{"compound": "film of Mo3Te4(10-11) (R-3) on NdSb(100) (Fm-3m)", "method": "r2SCAN+rVV10", "W_sep [J m⁻²]": 0.682, "shortest nearest-neighbor distance across the interface [Å]": 3.13, "contact potential across the interface [eV]": 1.10}
{"compound": "film of LaGa2(0001) (P6/mmm) on ZnGeO3(0001) (R-3)", "method": "r2SCAN+rVV10", "shortest nearest-neighbor distance across the interface [Å]": 2.63, "interfacial dipole [eV]": 0.360}
{"compound": "amorphous Nb0.7Mg0.3O2.05 on GaN", "method": "dielectric-dependent PBE0", "remark": "a learned potential made the glass", "calculated insulator bandgap Eg [eV]": 5.54}
{"compound": "film of Cu3Au(111) (Pm-3m) on Ru(0001) (P63/mmc)", "method": "r2SCAN+rVV10", "W_sep [J m⁻²]": 4.18, "shortest nearest-neighbor distance across the interface [Å]": 2.65, "contact potential across the interface [eV]": -0.258}
{"compound": "film of HgI2(001) (P42/nmc) on HfGeO4(001) (I41/a)", "method": "r2SCAN+rVV10", "W_sep [J m⁻²]": 0.199, "shortest nearest-neighbor distance across the interface [Å]": 3.27, "interfacial dipole [eV]": -0.0517}
{"compound": "Ti5Si3 deposited on Si(111)", "method": "r2SCAN with HSE06 band edges", "n-type barrier height [eV]": 0.321, "p-type barrier height [eV]": 0.798}
{"compound": "film of RhSi(100) (P213) on PrOI(001) (P4/nmm)", "method": "r2SCAN+rVV10", "remark": "this method failed a lab check: work of separation", "W_sep [J m⁻²]": 0.374}
{"compound": "film of TbHg(110) (Pm-3m) on LiNbO2(0001) (P63/mmc), fit 2", "method": "r2SCAN+rVV10", "remark": "this method failed a lab check: work of separation", "W_sep [J m⁻²]": 1.26}
{"compound": "LaOBr(001)/Ag(001) interface", "method": "r2SCAN+rVV10", "interfacial distance [Å]": 2.92}
{"compound": "film of Ni3Se2(10-11) (R32) on TiPtSn(110) (F-43m)", "method": "r2SCAN+rVV10", "remark": "this method failed a lab check: work of separation", "W_sep [J m⁻²]": 1.79}
{"compound": "Mg4TiN4", "space_group": "No. 2", "method": "r²SCAN", "calculated band gap Eg [eV]": 2.23}
{"compound": "vertical MoSTe/PbI2 heterostructure of monolayers", "method": "HSE06 with r2SCAN's spin-orbit shift", "calculated band gap Eg of PbI2 [eV]": 2.54, "calculated band gap Eg of MoSTe [eV]": 1.49}
{"compound": "CuAlO2(10-10) (P63/mmc) grown on CaSe(100) (Fm-3m)", "method": "r2SCAN+rVV10 with HSE06 band edges", "valence band offset Ev(CuAlO2) − Ev(CaSe) [eV]": -0.718, "conduction band offset Ec(CuAlO2) − Ec(CaSe) [eV]": -0.0611}
{"compound": "P63/mmc MoTe2(0001) on I-42d CuGaS2(101)", "method": "r2SCAN+rVV10", "W_sep [J m⁻²]": 0.296, "shortest nearest-neighbor distance across the interface [Å]": 2.62, "interfacial dipole [eV]": -0.558}
{"compound": "film of AlAs(110) (F-43m) on HfS2(0001) (P-3m1)", "method": "r2SCAN+rVV10", "W_sep [J m⁻²]": 0.211, "shortest nearest-neighbor distance across the interface [Å]": 3.34, "interfacial dipole [eV]": -0.127}
{"compound": "TiC(100) (Fm-3m)/InGaAs2(100) (P-4m2) [zincblende (110)] Schottky contact, fit 3", "method": "r2SCAN+rVV10 with HSE06 band edges", "remark": "this method failed a lab check: a barrier's change between two metals on one substrate", "n-type barrier height [eV]": -0.396, "p-type barrier height [eV]": 0.955}